In2GaN3 (Imm2) by RPBE => volume per atom 15 Å^3/atom